Computed values

Calculations on cubic Tl₃Co(NO₂)₆ (Fm3̄) with r2SCAN+U yield a mean net atomic charge of Tl from Bader analysis of 0.89 e, a mean net atomic charge of Co from Bader analysis of 1.23 e, a mean net atomic charge of N from Bader analysis of 0.48 e and a mean net atomic charge of O from Bader analysis of -0.56 e.

With r2SCAN meta-GGA, we obtain for V5MnRu2 (I4/mmm) a local magnetic moment on Mn of 1.56 μB and a local magnetic moment on Ru of 0.27 μB.